Calculated properties

Q: What does r2SCAN give for a Ga atom (bonded to 5 O; 3.28 Å from the defect) at interstitial H (charge -1; as H on metal; nearest metals Ga at 1.5 Å, Ga at 2.6 Å, Ga at 2.6 Å, In at 2.9 Å and Zn at 3.2 Å) in non-crystalline In–Ga–Zn oxide with [In]:[Ga]:[Zn] = 1:4:1 (remark: such values missed their lab check; a learned potential made the glass; usually not the lowest form at this charge; includes a lasting rearrangement of the glass)?
A: The quadrupole coupling C_Q of ⁷¹Ga is -20.1 MHz and the field-gradient asymmetry η is 0.26.

Q: What does PBEsol give for the band of the bend of OH bonded to Si (mixed with the Si-O stretch of OH bonded to Si; motion of the slab's own bonds; 2 modes per cell) at the reacting site before the step Mo(CO)6 → Mo(CO)5* + CO on alpha-cristobalite SiO₂ (101) surface carrying 4.9 × 10¹⁴ single silanols/cm² (1.6 nm² cell) (remark: such values missed their lab check in r2SCAN+rVV10)?
A: The harmonic wavenumber (intensity-weighted mean) is 990 cm-1.

Task: estimate the LC-ωPBE-D3(BJ)/SMD//B3LYP-D4 result for the aqueous cleavage of the B-N bond of B(NH2)2-NHB(NH2)2 (a cluster model of boron nitride) by water (helped by H3PO4) (3 further explicit waters, etchant at 1 mol/L, a second alternative to the lowest path found, associative path) (remark: this method missed its lab check).
Answer: Gibbs energy barrier at 25 °C (largest rise from the reactants or any minimum reached first) 66.0 kJ/mol

Q: What does transition-state theory on HSE06-D3(BJ)//r²SCAN+rVV10 give for the etch step *InF3 + *O + HF(g) + H2O(g) → *InF3-F + *O-H + H2O(g) (HF splitting its H-F bond over InF3 and O, with H2O as the proton's relay) on bixbyite In₂O₃(111) with a fluorinated surface holding 10.1 F per nm² (at a site with one In that starts bonded to O at 2.09, O at 2.17, O at 2.29, F at 2.11, F at 2.16 and F at 2.24 Å, 1.78 nm² cell) (remark: not checked against measurements; a higher saddle may lie on the way; a lower path may exist; a surface atom is also pulled from its site; the products lie above the transition state; the surface has many forms, and lower ones may exist)?
A: The log10 of the rate constant of crossing the barrier in s⁻¹ (from the adsorbed state, 25 °C) is -12.5, the log10 of the rate constant of crossing the barrier in s⁻¹ (from the adsorbed state, 250 °C) is -1.5 and the log10 of the rate constant of crossing the barrier in s⁻¹ (from the adsorbed state, 600 °C) is 4.3.

Q: What does rev-vdW-DF2 give for OH adsorbed on Mo(110) precovered with 2.3 acac per nm² (1.75 nm² cell, acac: acetylacetonate) (remark: the layer rearranges into a lower form than its reference)?
A: The net Bader charge on the adsorbate is -0.65 e, the work function change on adsorption is -0.14 eV and the highest harmonic wavenumber of the adsorbate is 3618 cm-1.

Q: What does r²SCAN+rVV10//rev-vdW-DF2 give for the reaction H2O* → OH* + H* on Ru(10-15) precovered with 1.8 PhEt per nm² (1.69 nm² cell, PhEt: ethylbenzene) (remark: the same calculation in rev-vdW-DF2 missed its lab check on clean surfaces' barriers)?
A: The activation barrier from the adsorbed reactant is 0.70 eV and the reverse activation barrier from the separately adsorbed products is 1.69 eV.

Task: estimate the r²SCAN on HSE06 geometries result for interstitial Rh in β-Si3N4 [P63/m] (charge +1, spin 1, about S6 symmetry, nucleus: N with 3 Si at 1.76 Å and 1 Rh at 2.46 Å, 2.46 Å from the atom with the most spin, mean of 6 alike).
Answer: quadrupole coupling eQVzz/h of ¹⁴N -1.35 MHz and net spin on the atom (in its Voronoi cell) 0.065 electrons

Task: estimate the HISS result for a Ga dangling bond (backed by three As) with added OH near the interface of Al2O3 on In0.5Ga0.5As(110) (1.1 Å into the In0.5Ga0.5As from interface 1, the upper (110) face of In0.5Ga0.5As against Al2O3) (remark: one site in one model; the site was built around H, so may be tight; a lower structure may be missing; the passivant also bonds to other atoms; not checked against measurements).
Answer: binding energy (positive if bound) relative to a free OH radical (charge 0 before and after) 4.70 eV, binding energy (positive if bound) relative to a free OH radical (Fermi level at the VBM of In0.5Ga0.5As) 3.53 eV, binding energy (positive if bound) relative to a free OH radical (Fermi level at mid-gap of In0.5Ga0.5As) 3.95 eV and binding energy (positive if bound) relative to a free OH radical (Fermi level at the CBM of In0.5Ga0.5As) 4.36 eV

Q: What does DD-RSH-CAM give for Ir on Al's site in ScAl7N8 [Cm] (an ordered alloy, on the 2a site with 4 N neighbours at a mean 1.91 Å)?
A: The distance from the Ir atom to its nearest neighbour, N (charge 0) is 2.01 Å, the displacement of the Ir atom from the lattice site (charge 0) is 0.42 Å, the distance from the Ir atom to its nearest neighbour, N (charge -1) is 2.14 Å, the displacement of the Ir atom from the lattice site (charge -1) is 0.18 Å, the distance from the Ir atom to its nearest neighbour, N (charge -2) is 2.07 Å and the displacement of the Ir atom from the lattice site (charge -2) is 0.44 Å.

Q: What does r2SCAN give for interstitial hydrogen at the coincidence boundary between RuAl(110) and the O-terminated (0001) surface of α-quartz SiO₂ (one solute atom per 1.26 nm², matched at 10:6 surface cells, rotated by 0°, SiO2 strained by 1.1% and -1%) (remark: not checked against measurements; an idealized interface, with no sites tried inside the SiO2; the partner has distorted; the fracture surfaces are metastable; may not be fully relaxed; the host has moments that may be an artifact; the interface was relaxed in a higher electronic state; the conductor would break within itself first; the bare oxygen-rich face may have a lower form)?
A: The free-surface segregation energy from an interstitial site in bulk RuAl (negative if bound) (solute on the RuAl fracture surface) is -1.05 eV.

Task: estimate the r²SCAN on HSE06 geometries result for Al on Zr's site next to Si on Hf's site in HfZrO4 [Pc] (polar orthorhombic phase, Hf and Zr in alternate (001) planes, charge 0, spin 1/2, about C1 symmetry, nucleus: Hf with 7 O at 2.00 to 2.74 Å, 2.74 Å from the atom with the most spin) (remark: a lower, rearranged state exists; the isotropic part lacks core polarization).
Answer: isotropic ¹⁷⁷Hf hyperfine coupling a -5.21 MHz and axial ¹⁷⁷Hf hyperfine coupling b (A∥ = a + 2b) 0.15 MHz

Task: estimate the B3LYP-D4/C-PCM with no outer waters result for [Ru(NO₃)(OH)₃(H₂O)₂] in water (octahedral, triplet, ligand bound by 1 O; ligand, in any protonation state: nitrate).
Answer: bond length from Ru to the ligand's O 2.113 Å, shortest bond length from Ru to hydroxide 1.887 Å, longest bond length from Ru to hydroxide 1.923 Å, shortest bond length from Ru to water 2.129 Å and longest bond length from Ru to water 2.151 Å